Simulation summary

ωB97X-D3(BJ) predicts that the entrance-channel complex of the gas-phase Zr(NH₂)F₃ + NH₃ → Zr(NH₂)₂F₂ + HF protolysis (singlet) has a length of the Zr–F bond that is cleaved in the reaction of 1.94 Å, a Mayer bond order of the reaction's scissile Zr–F bond of 0.85, a length of the H–N bond that is cleaved in the reaction of 1.02 Å, a Mayer bond order of the reaction's scissile H–N bond of 0.97, a r(Zr–N) for the bond made in the reaction of 2.44 Å and a Mayer bond order of the Zr–N bond formed in the reaction of 0.29.